## SiH<sub>3</sub>CH<sub>3</sub> adsorbate on a tetragonal WSi<sub>2</sub>(112) slab with Si termination and a pre-existing Si adlayer of 14.5 atoms/nm², 1.24 nm² surface supercell
r2SCAN+rVV10//rev-vdW-DF2 results
remark: the same calculation in rev-vdW-DF2 missed its lab check on clean surfaces; the surface itself rearranges; the layer rearranges into a lower form than its reference; an adsorbed state may be short-lived; the search may have missed a lower arrangement of the layer
chemisorption or physisorption energy (negative if bound): -0.58 eV
change in adsorption energy relative to the clean surface (positive = weaker binding): -0.27 eV

## Ru(dmpd)2 adsorbed on Ru(10-15) precovered with 5.9 O per nm², 1.69 nm² cell, dmpd: 2,4-dimethylpentadienyl
r2SCAN+rVV10//rev-vdW-DF2 results
remark: the same calculation in rev-vdW-DF2 missed its lab check on clean surfaces; the layer rearranges into a higher form than its reference, and a lower one may exist; the search may have missed a lower arrangement of the layer
chemisorption or physisorption energy (negative if bound): -3.38 eV

## C<sub>2</sub>H<sub>6</sub> precursor or reactant on an unpassivated β-Si<sub>3</sub>N<sub>4</sub>(0001) surface, molecularly adsorbed at 0.67 per nm²
ωB97M-V//r2SCAN+rVV10 results
remark: not checked against measurements; the surface is metastable, as it has a lower form; at best metastable, as a reacted form is lower in r2SCAN+rVV10
E<sub>slab</sub>+ads − E<sub>slab</sub> − E<sub>ads</sub>,free: -0.57 eV

## CH3CH(CH3)OH adsorbed on Ir(111) precovered with 2.9 PF3 per nm², 1.03 nm² cell
RPBE//rev-vdW-DF2 results
remark: the same calculation in rev-vdW-DF2 missed its lab check on clean surfaces
chemisorption or physisorption energy (negative if bound): 0.09 eV
change in adsorption energy relative to the clean surface (positive = weaker binding): 0.05 eV

## H2 adsorbed on Si-terminated NiSi2(111) precovered with 13.0 Ni per nm², 1.15 nm² cell
RPBE//rev-vdW-DF2 results
remark: the same calculation in rev-vdW-DF2 missed its lab check on clean surfaces
chemisorption or physisorption energy (negative if bound): -0.30 eV

## atomic I adsorbed on Si-terminated CoSi2(111) precovered with 1.8 PF3 per nm², 1.12 nm² cell
rev-vdW-DF2 results
remark: this method missed its lab check on clean surfaces
chemisorption or physisorption energy (negative if bound): -2.44 eV
change in adsorption energy relative to the clean surface (positive = weaker binding): 0.08 eV

## MoOCl<sub>4</sub> on the Si-terminated (110) surface of Mo<sub>3</sub>Si precovered with 17.7 Mo/nm², 1.35 nm² surface supercell
rev-vdW-DF2 results
remark: this method missed its lab check on clean surfaces; an adsorbed state may be short-lived; it may split as it lands
chemisorption or physisorption energy (negative if bound): -7.89 eV
change in adsorption energy relative to the clean surface (positive = weaker binding): -4.41 eV

## Pt(MeCp)Me3 adsorbed on Si(100)-(2×1), with one NH2 and one H on each dimer, and every NH2 on the same side of the row, coverage 0.85 per nm², intact
HSE06-D3//r2SCAN+rVV10 results
remark: not checked against measurements
E<sub>slab</sub>+ads − E<sub>slab</sub> − E<sub>ads</sub>,free: -0.75 eV

## Co(CO)<sub>4</sub> adsorbate on the CoSi(100) slab with mixed Co–Si termination and a pre-existing adlayer of 2.6 N(CH<sub>3</sub>)<sub>2</sub> units per nm², 1.17 nm² surface supercell
rev-vdW-DF2 results
remark: this method missed its lab check on clean surfaces; an adsorbed state may be short-lived; it may split as it lands
chemisorption or physisorption energy (negative if bound): -2.75 eV

## SiH3N(CH3)2 adsorbed on Ni-terminated δ-Ni2Si(100) (axes b < a < c) precovered with 3.8 N(CH3)2 per nm², 1.05 nm² cell
RPBE//rev-vdW-DF2 results
remark: the same calculation in rev-vdW-DF2 missed its lab check on clean surfaces; the surface itself rearranges; the layer rearranges into a higher form than its reference, and a lower one may exist
chemisorption or physisorption energy (negative if bound): 0.43 eV

## AlH3(N(CH3)3) adsorbed on Al-terminated Al3Ta(110) precovered with 7.2 Cl per nm², 1.4 nm² surface supercell
r2SCAN+rVV10//rev-vdW-DF2 results
remark: the same calculation in rev-vdW-DF2 missed its lab check on clean surfaces; the surface itself rearranges; an adsorbed state may be short-lived; the layer has a lower arrangement that the search missed; may include a further rebuilding of the surface
chemisorption or physisorption energy (negative if bound): -1.90 eV

## enol-form hfacH on a clean Cu(100) surface, molecularly adsorbed at 0.99 per nm²
vdW-DF2 results
remark: the same calculation in r2SCAN+rVV10 missed its lab check
E<sub>slab</sub>+ads − E<sub>slab</sub> − E<sub>ads</sub>,free: -0.39 eV

## adsorbed Mo(C<sub>6</sub>H<sub>6</sub>)<sub>2</sub> on Si-terminated Mo<sub>5</sub>Si<sub>3</sub>(110)
r2SCAN+rVV10//rev-vdW-DF2 results
remark: the same calculation in rev-vdW-DF2 missed its lab check
chemisorption or physisorption energy (negative if bound): -1.21 eV
formation energy, ΔE<sub>form</sub>, using solid Mo, CH<sub>4</sub> gas and H<sub>2</sub> gas as references: 14.78 eV

## Hf(NMe2)4 adsorbed on GaN(0001), with H on three in four of the top Ga atoms, molecularly adsorbed at 0.95 per nm²
r2SCAN+rVV10 results
remark: not checked against measurements; the slab has an unscreened polarization field; a bond of the surface opens
E<sub>slab</sub>+ads − E<sub>slab</sub> − E<sub>ads</sub>,free: -2.79 eV

## HNEt2 adsorbed on bare monoclinic HfO2(-111), molecularly adsorbed at 0.76 per nm²
RPBE-D3//r2SCAN+rVV10 results
E<sub>slab</sub>+ads − E<sub>slab</sub> − E<sub>ads</sub>,free: -1.45 eV

## SiCl<sub>4</sub> adsorbed on silicon-terminated IrSi(011) (lattice axes b < a < c) with a precoverage of 5.1 F per nm², 1.57 nm² surface supercell
optB88-vdW//rev-vdW-DF2 results
remark: the same calculation in rev-vdW-DF2 missed its lab check on clean surfaces
chemisorption or physisorption energy (negative if bound): -0.63 eV
change in adsorption energy relative to the clean surface (positive = weaker binding): -0.08 eV

## CH<sub>2</sub>F<sub>2</sub> adsorbed on the Rh(100) surface
r2SCAN+rVV10//rev-vdW-DF2 results
remark: the same calculation in rev-vdW-DF2 missed its lab check
chemisorption or physisorption energy (negative if bound): -0.34 eV
reaction energy to form it from the gases HF, CH<sub>4</sub> and H<sub>2</sub>: 1.48 eV

## CoCl<sub>2</sub>(ads) on (Al,Co)-terminated CoAl(110) with preadsorbed Al (14.3 nm⁻²), 0.91 nm² surface supercell
optB88-vdW//rev-vdW-DF2 results
remark: the same calculation in rev-vdW-DF2 missed its lab check on clean surfaces; an adsorbed state may be short-lived; it may split as it lands
chemisorption or physisorption energy (negative if bound): -4.62 eV

## O<sub>3</sub> on H-terminated 4H-SiC(000-1), all top-layer C dangling bonds capped by H, molecularly adsorbed at 1.02 per nm²
rev-vdW-DF2//r2SCAN+rVV10 results
remark: not checked against measurements; the gap nearly closes, so it's sensitive to the cell and method
E<sub>slab</sub>+ads − E<sub>slab</sub> − E<sub>ads</sub>,free: -0.58 eV

## CH<sub>3</sub>C(CH<sub>2</sub>)CH<sub>3</sub> adsorbed on the Al/Ru-terminated RuAl(110) surface
RPBE//rev-vdW-DF2 results
remark: the same calculation in rev-vdW-DF2 missed its lab check
chemisorption or physisorption energy (negative if bound): -0.19 eV
ΔE<sub>form</sub> (ref. CH<sub>4</sub>(g) and H<sub>2</sub>(g)): 3.49 eV

## SiHCl3 adsorbed on hydroxylated rutile SnO2(110), with 4.7 terminal OH and 4.7 bridging OH per nm², coverage 0.78 per nm², intact
rev-vdW-DF2//r2SCAN+rVV10 results
remark: not checked against measurements; depends on the slab's thickness
E<sub>slab</sub>+ads − E<sub>slab</sub> − E<sub>ads</sub>,free: -0.38 eV

## SiH<sub>2</sub>Cl<sub>2</sub> adsorbed on the clean TiC(100) surface, molecularly adsorbed at 0.82 per nm²
rev-vdW-DF2 results
remark: the same calculation in r2SCAN+rVV10 missed its lab check; at best metastable, as a reacted form is lower in r2SCAN+rVV10
E<sub>slab</sub>+ads − E<sub>slab</sub> − E<sub>ads</sub>,free: -1.29 eV

## N<sub>2</sub>H<sub>4</sub> on F-functionalized α-cristobalite SiO<sub>2</sub>(101) (4.9 F per nm²), molecularly adsorbed at 0.61 per nm²
HSE06-D3//r2SCAN+rVV10 results
remark: not checked against measurements
E<sub>slab</sub>+ads − E<sub>slab</sub> − E<sub>ads</sub>,free: -0.48 eV

## AlH3(N(CH3)3) adsorbed on Al/Sc-terminated Al3Sc(111) precovered with 2.5 acac per nm², 2.03 nm² cell, acac: acetylacetonate
rev-vdW-DF2 results
remark: this method missed its lab check on clean surfaces; it may split as it lands
chemisorption or physisorption energy (negative if bound): -0.92 eV